Calculated properties

Within rev-vdW-DF2, O2 adsorbed on bare TaC(100) (coverage 0.78 per nm², intact) (remark: at best metastable, as a reacted form is lower in r2SCAN+rVV10) is found to have a closest bonding distance of adsorbate O to surface Ta of 2.02 angstrom.